GGA-PBEsol run on monoclinic Ti₃GeO₈ (Pm, No. 6), -1% axial strain in the [010] direction finished: longest distance from Ge to its first shell of neighbours = 1.899 Å, mean transverse strain = 0.123 %